crystal & case & theory & remark & segregation energy from the same defect in bulk Al3Sc (negative if bound) [eV] \\
\hline
diffusion of the pair of substitutional Si and a vacancy on Al sites along the coincidence interface of Al3Sc(111) with Ti-terminated TiN(111) & 1:4 coincidence cell, rotation angle 0°, TiN strained by -3.4% and -3.4% & r2SCAN & this method missed its lab check; an idealized interface & -0.29 \\
diffusion of the pair of substitutional Mn and a vacancy on Al sites along the Σ3 (112)[1-10] symmetric tilt grain boundary in L12 Al3Sc & - & RPBE & not checked against measurements & -0.38 \\